First-principles data

crystal; space group; functional; result
Ru-Cu-Al compound Ru3Cu4Al3; Pm, #6; LDA; D(E) averaged from about 0.4 eV below to about 0.4 eV above EF 0.587 states/eV per atom
InGa3Se3S; P3m1, #156; r²SCAN+D3(BJ); "calculated maximum bandgap in the neighbourhood of the Fermi energy 1.150 eV; calculated E_gap (HOMO-LUMO) 1.150 eV"